DFT results

Compound	Space group	Method	Magnetic moment per atom [μB/atom]
U2CN	R-3m	DFT-r2SCAN	0.7
trigonal NiMnTeO6	P312	r2SCAN+U	0.6
Li5Ge2	R-3m	DFT-r2SCAN	0.0
tetragonal Ag5Sn2Cl9	I4/mmm	DFT-r2SCAN	0.0